Computed values

compound, space group, system, method, remark, result, expt.
BaH(OH), Pnma, (1 0 2)-oriented surface, r²SCAN, -, surface energy γ 0.43 J/m², -
ordered Sc0.5Al0.5N, Pmc21, -, r²SCAN, -, compression modulus 159 GPa, -
Rb2Te3, Pnma, -, "AMSET without the carriers' screening of phonons (r²SCAN's bands fitted to HSE06's, with spin-orbit coupling)", -, "electron mobility at 600 K (AMSET) 7 cm2/V·s; (S²σ)_max (n-type, T = 600 K, AMSET) 11.1 μW/(cm K²); AMSET-predicted Seebeck coefficient α at 600 K for 10¹⁹ cm⁻³ electron doping -481 μV K⁻¹; maximum n-type thermoelectric figure of merit at 600 K for an assumed κ_L 0.52; AMSET-calculated n-type mobility at 600 K along the axis with the second-highest mobility 3 cm2/V·s; 1/τ_POP (electrons, pure crystal, 600 K) 380.2 per ps", -
Li6Cd3Tl, P21/m, -, r²SCAN, -, Fermi velocity (RMS average) 7.70 10⁵ m/s; plasma frequency ω_p along a 4.72 eV; intraband plasma frequency for b-axis polarisation 5.68 eV; plasma frequency for light polarized along c 4.49 eV, -
La2Rh, Pnma, -, r²SCAN, -, room-temperature resistivity 107.8 μΩ-cm, -
(11-22) Ti5Ga3O surface, P63/mcm, -, r²SCAN, -, vacuum work function 3.84 eV, -
ordered ScSe0.8S0.2, I4/m, -, r²SCAN, -, G 48 GPa; modulus of elasticity 122 GPa, -
Pu2Ir3Ge, R-3m, -, r²SCAN, -, crystallographic density D_x 17.54 g/cm3; formation energy with respect to competing phases -17 meV per atom; E_coh 6.06 eV atom⁻¹; DOS(E_F) 1.02 per eV per atom, -
Ni5Zn2Si, I4/mmm, -, r²SCAN, -, spectral width of the hyperbolic region 0.00 eV; chroma C* 10; lightness L* 81; a* 0.00; b* 10; minimum plasma energy over polarizations 4.23 eV, -
KPb4Se5, C2/m, -, r²SCAN, -, volume per atom 29.6 A^3/atom, -
RbTbO2, R-3m, -, r²SCANh, -, low-frequency dielectric constant 14.4, -
(0 1 0) GdPd surface, Cmcm, -, r²SCAN, -, surface energy γ 0.96 J/m², -
Cs2HgSiTe4, I-42m, -, r²SCANh, without LO-TO splitting, highest optical phonon frequency at Γ 350 cm^-1, -
(10-14) Mg2Ni3O8 surface, R-3m, treated as non-magnetic, r²SCAN+U, -, surface energy γ 1.86 J/m², -
Lu3TaO7, C2221, -, r²SCAN, -, compression modulus 160 GPa, -
BaAuO2, C2/m, -, r²SCAN, -, compression modulus 81 GPa, -
famatinite-type Cu3AsSe4, -, -, r²SCAN with the coupling to phonons, -, "electronic heat capacity coefficient calculated with r2SCAN, after any correction for spin-orbit interaction 5.35 mJ/(mol K²)", -
YMoN2, P-1, temperature: 300, Boltzmann equation in r²SCAN, -, "mean phonon thermal conductivity at 300 K calculated with the r2SCAN functional 15.78 W/m-K; minimum over directions of the lattice thermal conductivity κ_l at 300 K from r2SCAN Boltzmann transport 12.94 W/m-K; κ_ph anisotropy ratio (max/min, 300 K, r2SCAN-BTE) 1.43; mean ratio of phonon line width to phonon frequency at 300 K (DFT-BTE, r2SCAN) 0.65 %; off-diagonal share of the lattice thermal conductivity at 300 K from r2SCAN Boltzmann transport 1.59 %", -
Cu2ZnSnS4, Pmn21, -, HSE, -, total magnetic moment per atom 0.00 μB/atom, -
sulvanite Cu3NbTe4, P-43m, temperature: 300, Boltzmann equation in PBEsol, -, average phonon thermal conductivity at 300 K from Boltzmann transport with the PBEsol functional 5.53 W/m-K; smallest principal value of the PBEsol BTE lattice thermal conductivity tensor at 300 K 5.53 W/m-K; PBEsol-BTE phonon thermal conductivity anisotropy factor (maximum/minimum) at T = 300 K 1.00; mean frequency-normalised phonon broadening at 300 K from Boltzmann transport with the PBEsol functional 0.91 %; fraction of lattice thermal conductivity due to wave-like tunneling at 300 K from the Boltzmann transport equation with PBEsol 1.02 %, -
FeCo4Ni4, I4/mmm, -, r²SCAN, -, volume per atom 10.7 A^3/atom, -
La4Rh2Br3, R-3m, (0001) surface, r²SCAN+D4, -, surface energy γ 0.08 J/m², -
ScGaO3, Pnma, -, r²SCAN, -, G 94 GPa; modulus of elasticity 245 GPa, -
In5Bi3, I4/mcm, -, GGA-PBEsol, -, total magnetic moment per atom 0.00 μB/atom, -
CaSn3, Pm-3m, -, PBEsol with the coupling to phonons, -, electronic specific heat coefficient γ 3.48 mJ/(mol K²), -
TiTa6Mo5, P4/mmm, -, "r²SCAN+rVV10, for the best-conducting or the mean polarisation", above a zero of ε1 at 1.78 eV that is too damped to count, lowest plasmon energy for the most conductive or the average polarisation 14.81 eV, -
C3A, R3, -, PBE0, -, calculated min. direct gap 5.95 eV; crystallographic density D_x 2.95 g/cm3; formation energy with respect to competing phases 54 meV per atom, "Ca3Al2O6 (cubic, Pa-3): density = 3.02 g/cm³"
wurtz-stannite Cu2MnSiS4, -, -, "r²SCAN, for one domain at 0 K", -, magnitude of the longitudinal piezoelectric coefficient d_33 along c 3.4 pC/N, -
Fe2Ni5Ga, Fmmm, -, r²SCAN, -, G 84 GPa; modulus of elasticity 220 GPa, -
Hf2ZnN, P63/mmc, -, r²SCAN, -, compression modulus 154 GPa, -
ZrTa3N4, Pm-3m, -, r²SCAN, -, difference in reflectivity between polarization directions at a wavelength of 633 nm 0 points; mean imaginary relative permittivity ε″ due to interband transitions in the 800–2500 nm range 15.0; average C_abs/V of a small sphere in water (λ = 700–1350 nm) 0.48 μm² per μm³; average C_abs/V of a small sphere in water (λ = 400–700 nm) 13.4 μm² per μm³, -
ditantalum pentoxide, Pmmn, "gap: HSE06, wavelength: 589, thickness: 500", r²SCAN, -, calculated Kane parameter E_p for the transition across the lowest direct bandgap 0.00 eV, -